Simulation summary

- C at the asymmetric grain boundary (Σ75, 52.2°, (3 -4 0)/(2 -11 10)) in face-centered cubic Cu, lowest-energy configuration from the search, coverage 4.17 nm⁻²: RPBE (remark: not checked against measurements; the solute changed the boundary's structure; a lower structure may exist) ΔE_seg averaged per solute atom, reference most stable site in bulk Cu (negative = bound) -1.14 eV